Simulation summary

Crystal; Symmetry; System; Method; Remark; Result
initially bare bixbyite In2O3(111), after replacing 1.7 O per nm² by 2 Br each; -; removal of one surface atom as InBr3(g), 1.78 nm² cell; RPBE//r²SCAN+rVV10; "not checked against measurements; an upper bound"; lowest-energy removal cost among the sites examined, any ligands taken off the surface 2.38 eV
TS2 for cleavage of the Si–N bond of Si(OH)3–NH2 (silicon nitride cluster model) by aqueous H3PO4; -; "4 further explicit waters, etchant at 1 mol/L, associative path; at this point: Si-N breaks"; B3LYP-D4/C-PCM; -; "Si(central)–N(leaving) bond length 2.659 Å; modulus of the imaginary frequency ωi 92 1/cm"
cubic titanium carbide (TiC); Fm-3m; Pt impurity, rich limits from the elemental reference phases or the onset of spontaneous vacancy formation, neglecting secondary compound phases; r²SCAN; not checked against measurements; "Q_int (equilibrium, Ti-rich, from the most stable site) 6.43 eV; Q_int (equilibrium, C-rich, from the most stable site) 7.23 eV"
decomposition of adsorbed Hf(NH2)Cl2 to adsorbed HfCl2 and adsorbed NH2 on Hf/N-terminated HfN(100); -; -; RPBE//rev-vdW-DF2; "this method puts whole depositions too far uphill; the program warned about an electronic state"; reaction energy E_rxn, non-interacting separate adsorbates 0.44 eV